With PBE, we obtain for the (110) face of Li-Lu-In compound Li2LuIn in Fm-3m (7.2 Å slab) a work function of 3.76 eV.
Calculations on the (110) face of Cs2PtH3F3 in Fmm2 (9.3 Å slab) with r2SCAN yield a surface energy of 0.18 J/m².